Task: estimate the B3LYP-D4/C-PCM result for the first transition state in the aqueous oxidation of the In-As bond of In(OH)2(H2O)-AsH2 (a cluster model of InAs) by H2O2 (6 further explicit waters, etchant at 1 mol/L, multistep oxidation; at this point: In-O forms and 2 H transfers).
Answer: In–As_LG distance (LG: leaving group) 2.614 Å, imaginary frequency magnitude 428 cm^-1, incipient In–O bond length 2.521 Å and angle θ between the incipient bond and the bond to the leaving group (LG) 169 °